amorphous In-Zn oxide (In:Zn = 1:1), O atom (bonded to 1 In and 3 Zn at 1.95 to 2.14 Å), defect-free, quenched sample 2 / DFT-r2SCAN (remark: such values missed their lab check; a learned potential made the glass) / ¹⁷O C_Q: -1.75 MHz / asymmetry parameter of the nuclear quadrupole interaction: 0.19
underdense amorphous InGaZnO₄ of density 5.53 g/cm³, O atom (bonded to 1 In, 1 Ga and 1 Zn; 3.22 Å from the defect) at interstitial H (charge -1; as H on metal; nearest metals Zn at 1.6 Å, Zn at 1.7 Å, Zn at 2.5 Å, Zn at 2.9 Å and Zn at 3.1 Å) / LAK on r2SCAN geometries (remark: such values missed their lab check; a learned potential made the glass; usually not the lowest form at this charge; includes a lasting rearrangement of the glass) / ¹⁷O C_Q: 4.70 MHz
a-In–Ga–Zn–O with cation ratio In:Ga:Zn = 1:1:4, O atom (bonded to 2 Ga and 2 Zn; 3.24 Å from the defect) at interstitial H (charge +1; as a hydroxyl; nearest metals Zn at 2.4 Å, Ga at 2.5 Å, Zn at 2.7 Å, Zn at 2.7 Å and Zn at 2.7 Å) / LAK on r2SCAN geometries (remark: such values missed their lab check; a learned potential made the glass; includes a lasting rearrangement of the glass) / ¹⁷O C_Q: 3.73 MHz
am-Ga₂O₃, O atom (bonded to 2 Ga; to 3 Ga without the defect; 3.17 Å from the defect) at an O vacancy (charge 0; the missing O was bonded to 3 Ga; nearest metals Ga at 1.3 Å, Ga at 1.7 Å, Ga at 3.0 Å, Ga at 3.2 Å and Ga at 3.3 Å) / HSE06 on r2SCAN geometries (remark: such values missed their lab check; a learned potential made the glass; includes a lasting rearrangement of the glass) / ¹⁷O C_Q: -4.88 MHz